Computed values

Formula	Space group	Case	Method	Result	experimental value
RbBiMo2O8	P-3m1	(0001) surface	DFT-r2SCAN	surface energy per unit area 0.19 J/m²	-
MoRe₃O₈	P2, monoclinic	-	linear response in PBEsol	electron-phonon coupling strength 0.22	-
BAs	P6₃mc, hexagonal	temperature: 300	DFT-HSE06	c-axis κl at room temperature obtained by solving the BTE at the HSE06 level 694.85 W/(m·K)	BAs (zincblende, F-43m): thermal conductivity 1300 W/(m K) (single crystal, 298 K)
Cu2BeSiSe4	I-4	-	DFT-r2SCAN	modulus of elasticity in shear 39 GPa; Young modulus 99 GPa	-
In₂Se₃	P2₁, monoclinic	temperature: 600, bands: hse06, carriers: electrons, doping: 19	phonons at Γ and the response to a field (r2SCAN+rVV10)	εs (AMSET input) 22.2; effective polar-mode energy Epo 15 meV	-
SrBi₄Ta₂O₁₁Te	Pmc2₁, orthorhombic	-	r2SCANh	calculated energy band gap 1.09 eV	-
BaRe₂Si₂	Fddd, orthorhombic	(131) face	DFT-r2SCAN	surface energy per unit area 1.18 J/m²	-
MoTc₄Si₃	Cmcm, orthorhombic	-	r2SCAN with the coupling to phonons	Sommerfeld coefficient γ (r2SCAN, SOC-corrected where applicable) 23.21 mJ/(mol K²)	-
LiBe₅NOF₁₂	P1, triclinic	-	HSE06+D3	average volume per atom 11.8 A^3/atom	-
LaYScAlO₆	P2₁, monoclinic	-	DFT-HSE06	calculated energy band gap 6.28 eV	-
Ca₃MoN₃	P6₃/m, hexagonal	-	DFT-r2SCAN	average volume per atom 17.6 A^3/atom	-
Cu₄CdZnO₈	I-4m2, tetragonal	-	DFT-r2SCAN	modulus of elasticity in shear 21 GPa; Young modulus 59 GPa	-